Computed values

Within rev-vdW-DF2//r2SCAN+rVV10, the etch step *MoCl2 + *Cl → MoCl3(g) (the Mo is an adatom, and takes Cl from the terrace) on Mo(110) with 0.9 Cl per nm² on its terrace (1.12 nm² cell) (remark: not checked against measurements; other bonds change too) is found to have an E_a of 1.03 eV and an energy barrier of the back reaction from the adsorbed products of 0.40 eV. the gas-phase reaction HfEt4 + NH3 → HfEt3(NH2) + C2H6 was studied in ωB97M(2)//PBE0-D3(BJ) (remark: not checked against measurements), where its enthalpy change of the reaction at 298 K equals -127.1 kJ/mol. Fe on Se's site in free-standing monolayer 2H-WSe2 was studied in dielectric-dependent range-separated hybrid r2SCAN, where its equilibrium charge state at midgap equals 0.00 e, its upper limit of the stable charge-state range equals 1 e and its most negative stable charge state equals -1 e. Within B2GP-PLYP-D3(BJ)//ωB97X-D3(BJ), gaseous MnCl2 (name: manganese dichloride) (remark: not checked against measurements) is found to have a vertical ionization potential of 11.00 eV. the gas-phase reaction SiH3(NiPr2) → SiH2 + HNiPr2 was studied in ωB97M-V//PBE0-D3(BJ) (remark: not checked against measurements), where its single-step enthalpy barrier at 298 K equals 273.6 kJ/mol, its G_TS − G_reactants at 298 K and 1 bar, single step equals 276 kJ/mol, its G_TS − G_reactants at 500 K and 1 bar, single step equals 276 kJ/mol and its G_TS − G_reactants at 700 K and 1 bar, single step equals 277 kJ/mol. Intact adsorbed SiMe3(NMe2) on Si(100)-(2×1) slab with one OH at the same end of every dimer in a row and one H at the opposite end (coverage 0.85 per nm²) was studied in r2SCAN on r2SCAN+rVV10 geometries, where its adsorption-induced vacuum level shift ΔE_vac (relative to the surface without adsorbate) equals -0.50 eV. Within r2SCAN+rVV10, wurtzite GaN alloyed with Lu at 16.7% of the cation sites ((0001) film at -1% biaxial strain, one quasi-random Ga40Lu8N48 cell) is found to have an ECN(Ga) of 4.0, an average bond distance of Ga to its bonded neighbors of 1.948 Å, an ECN(Lu) of 4.0, an average bond distance of Lu to its bonded neighbors of 2.146 Å, an ECN(N) of 3.8 and an average bond distance of N to its bonded neighbors of 1.967 Å. the gas-phase DEA channel As(NH2)3 + e⁻ → As(NH2)2 + NH2⁻ was studied in ωB97M-V//ωB97X-D3(BJ) (remark: not checked against measurements), where its thermochemical threshold at 0 K equals 2.32 eV. a substrate-free ZrO2 film with a thickness of 5 cation layers, cut parallel to the (111) plane of the polar Pca21 crystal (polar axis c, with 2 H2O taken up on each face per 46 Å² cell) was studied in one-shot HSE06 on r2SCAN+rVV10 orbitals and geometries (remark: not checked against measurements; it may have no barrier to the lower form; sensitive to the arrangement of H; only metastable), where its ionisation energy minus that of the adsorbate-free film (taken from the bulk valence band edge, mean of both sides) equals -0.28 eV. N on O's site in amorphous In-Ga-Zn oxide (In:Ga:Zn = 3:2:1) (at an O site originally bonded to Ga at 1.84 Å, In at 2.08 Å, In at 2.11 Å) was studied in HSE06 (remark: a learned potential made the glass; not checked against measurements, and a related check on crystals missed; a single hole may be bound too weakly; one site in one model), where its (+/0) CTL below the CBM equals 0.52 eV, its (0/−) CTL below the CBM equals 0.20 eV, its (+/0) CTL above the VBM equals 1.94 eV and its (0/−) CTL above the VBM equals 2.26 eV. Within PBEsol, the band of the Si-O stretch of OH bonded to Si (mixed with the motion of the slab's own bonds; the lower in wavenumber of 2 such; one mode per cell) at the reacting site after the step O-H* + SiPh(OMe)3 → O-SiPh(OMe)2* + MeOH on α-cristobalite SiO2(101) with a single-silanol density of 4.9 nm⁻² (1.6 nm² cell) (remark: not checked against measurements; the product may have lower forms; rough, from few k-points) is found to have a per-cell infrared absorption intensity summed over x and y in the surface plane of 160 km/mol. Within r²SCAN, zinc-blende Al0.67Sc0.33N co-doped with 8.33% Be on the cation sublattice and 8.33% O on the anion sublattice (stress-free, one quasi-random Al28Sc16Be4N44O4 cell) (remark: not checked against measurements) is found to have a relative energy with respect to the wurtzite phase of 106.9 meV per formula unit. An O atom (bonded to 1 Ga and 3 Zn at 1.78 to 2.38 Å) in amorphous In-Ga-Zn oxide (In:Ga:Zn = 1:1:4) (defect-free, quenched sample 3) was studied in HSE06 on r2SCAN geometries (remark: such values missed their lab check; a learned potential made the glass), where its C_Q (e²qQ/h) of ¹⁷O equals -4.59 MHz. Within r2SCAN+rVV10, the reaction Hhfac → C5HF6O2* + H* (by C-H scission; Hhfac = hexafluoroacetylacetone (enol)) on bare Ru(0001) (1.01 nm² cell) (remark: this method missed its lab check on barriers) is found to have a barrier height measured from the adsorbed state of 0.77 eV and an energy of the transition state with respect to the separated reactants of -2.05 eV. Within r2SCAN+rVV10, HfO2:Gd,Ce (antipolar Pbca, Gd = 12.5% of cations, Ce = 6.25% of cations, compensating V_O = 3.12% of O sites) (stress-free, one quasi-random Hf26Gd4Ce2O62 cell) is found to have a mean q_B(Gd) of 2.21 e, a mean q_B(Hf) of 2.72 e, a mean q_B(Ce) of 2.40 e and a mean q_B(O) of -1.36 e. Within scalar-relativistic r2SCAN, the V–La pair (neutral atoms, isolated) (lowest electronic state found, spin-unrestricted) (remark: spin-contaminated, so the true ground state's may differ) is found to have a number of spin-up minus spin-down electrons with the atoms 0.8 Å apart of 0.00, a number of spin-up minus spin-down electrons with the atoms 1.3 Å apart of 0.00, a number of spin-up minus spin-down electrons with the atoms 1.4 Å apart of 0.00, a number of spin-up minus spin-down electrons with the atoms 1.5 Å apart of 0.00, a number of spin-up minus spin-down electrons with the atoms 1.6 Å apart of 0.00 and a number of spin-up minus spin-down electrons with the atoms 1.8 Å apart of 0.00. the aqueous cleavage of the Si-N bond of Si(SiH3)(NH2)2-NHSiH3 (a cluster model of silicon-rich nitride) by HF with H3O⁺ (3 further explicit waters, etchant at 1 mol/L, its parts already together, associative path) was studied in ωB97M-V/SMD//B3LYP-D4 (remark: this method missed its lab check; probably overstates the barrier, as another protonated group would leave first; ωB97M-V's Si-N barriers are far below those from measured etch rates), where its free energy of activation ΔG_act (25 °C, max. rise from reactants or any prior minimum) equals 35.4 kJ/mol and its log₁₀(k_TST/s⁻¹) per bond (25 °C, [preassociated etchant] = 1 M) equals 6.6. the reaction Cu(hfac)2* → Cu(CF3C(O)CC(CF3)O)(hfac)* + H* on Al-terminated θ-CuAl2(001) precovered with 15.9 Al per nm² (1.83 nm² cell, hfac: hexafluoroacetylacetonate) was studied in rev-vdW-DF2 (remark: this method missed its lab check on clean surfaces' barriers; only an estimate, as no saddle converged), where its transition-state energy relative to the gas-phase reactant equals -2.25 eV. An O atom (bonded to 1 In and 2 Zn; 3.14 Å from the defect) at an O vacancy (charge +2; the missing O was bonded to 2 In, 1 Ga and 1 Zn; nearest metals In at 2.3 Å, In at 2.3 Å, Zn at 2.5 Å, Ga at 2.9 Å and Ga at 3.2 Å) in amorphous InGaZnO4 (a-InGaZnO4) was studied in r²SCAN (remark: such values missed their lab check; a learned potential made the glass), where its C_Q (e²qQ/h) of ¹⁷O equals 5.28 MHz and its EFG asymmetry parameter η equals 0.68. gaseous ClO3F (name: fluorotrioxochlorine) was studied in CCSD(T)//ωB97X-D3(BJ) (remark: not checked against measurements), where its vertical ionization potential equals 13.14 eV, its ionization energy (adiabatic) equals 12.95 eV, its adiabatic electron affinity (AEA) equals 2.51 eV and its anion VDE equals 4.63 eV. an isolated slab with 6 metal-atom layers built from bulk P42/nmc Hf0.5Zr0.5O2 in the (110) orientation (indexed on a 3.6 × 3.6 × 5.2 Å cell, Hf and Zr in alternate planes, at -1.5% biaxial strain, bare) was studied in r2SCAN+rVV10 (remark: the same calculation in HSE06 missed its lab check; it may have no barrier to the lower form; only metastable; the k-mesh can miss a band edge), where its ionisation potential from the bulk valence band maximum averaged over the two faces equals 8.23 eV. Within r²SCAN, an O atom (bonded to 4 In; 3.02 Å from the defect) at an O vacancy (charge +2; the missing O was bonded to 2 In and 1 Zn; nearest metals Zn at 2.2 Å, In at 2.3 Å, In at 2.7 Å, Zn at 3.2 Å and In at 3.3 Å) in non-crystalline In–Ga–Zn oxide with [In]:[Ga]:[Zn] = 5:1:3 (remark: not checked against measurements; a learned potential made the glass; without the cell's charged background, about 0.2 eV higher per unit of positive charge; with the core hole its sign may differ) is found to have a ΔE_B(O 1s, initial state) with respect to the pristine-film O average of 0.67 eV and an O 1s binding energy shift in the initial-state approximation, relative to the same atom without the defect of 0.14 eV. Within r2SCAN ΔSCF on r2SCAN+rVV10 geometries, a Si atom (in SiH3; bonded to 3 H, and to Co of the surface) of reacted SiH4 (split into SiH3 (on Co) and H (on Co and Si)) on bare CoSi2(111), ending in a Si-Co-Si trilayer (coverage 0.91 per nm²) (remark: its lab check passed, but had no case like this; other products may be lower) is found to have a binding energy of the Si 2p3/2 photoemission line (zero at the Fermi level, calibrated using one measured line) of 99.12 eV, a Si 2p3/2 core-level shift with respect to the substrate line of -0.27 eV, a Si 2p3/2 CLS in the initial-state approximation, relative to the substrate peak of -1.04 eV and a final-state (screening) contribution to the Si 2p3/2 binding energy shift from the substrate line of 0.77 eV. Ru_Al in corundum (aluminum oxide) (net spin 2 μB at charge -3 and 1 μB at charge -4, in a metastable form at charge -3) was studied in r²SCAN (remark: one charge is never the lowest (negative U); an unsure charge correction; one vibration describes it poorly; from an extrapolated curve; such barriers missed their lab check, and real ones can be far lower), where its E_b (Marcus), electron capture, q = -3 equals 0.63 eV and its nonradiative hole capture barrier in the Marcus approximation, charge state -4 before capture equals 1.39 eV.